Computed values

r²SCAN gives Ti4PAsSb2 (P2/m) a mean distance from the Ti site to its 6 nearest neighbours of 2.677 Å. PBEsol gives VTi2HfN4 (Cm) a mean distance from the Ti site to its 6 nearest neighbours of 2.117 Å. r²SCAN gives Zr5TiN5 (C2/m) a mean distance from the Ti site to its 6 nearest neighbours of 2.228 Å. r2SCAN+rVV10 gives ZrTi2SeS5 (Cm) a mean distance from the Ti site to its 6 nearest neighbours of 2.459 Å. r²SCAN gives La4TiAsTe2 (P2/m) a mean distance from the Ti site to its 6 nearest neighbours of 3.165 Å. r²SCAN predicts that W2ZrTiC4 (P2/m) has a mean distance from the Ti site to its 6 nearest neighbours of 2.218 Å. r2SCAN+D3(BJ) predicts that TiSn3S4Se4 (P2/m) has a mean distance from the Ti site to its 6 nearest neighbours of 2.547 Å.